At the r2SCAN+rVV10 level, BiSc3Ge6Se12 [C2/m] shows a calculated band gap of 1.10 eV.

At the r2SCAN meta-GGA level, monoclinic Sr$_5$Ir$_{16}$O$_{32}$ [Cm] (remark: the magnetic order is undecided) shows a net moment of 0.00 μB per atom.

According to r2SCAN meta-GGA, tetragonal Cu$_3$PS$_4$ [I$\bar{4}$2m] has an electronic permittivity by r2SCAN of 9.09.

At the r2SCAN meta-GGA level, orthorhombic Sn$_4$NbO$_6$ [P2$_1$2$_1$2] shows a density of 4.84 g/cm³, an energy above competing phases of 96 meV/atom and a cohesive energy of 5.05 eV/atom.